* hydroxylated (101) face of α-cristobalite SiO2 with 4.9 OH nm⁻² present as single silanols, band of the Mo-N stretch of NH2 bonded to Mo (mixed with the motion of the slab's own bonds; one mode per cell) at the reacting site after the step O-MoOCl3* + NH3 → O-MoOCl2(NH2)* + HCl (earlier: MoOCl4 binds at O-H and loses Cl as HCl), lateral cell size 1.6 nm²: r2SCAN+rVV10 (remark: the product may have lower forms) average length of the stretching bonds 1.900 Å, longitudinal Cartesian force constant between the bonded atoms 20.6 eV/Å²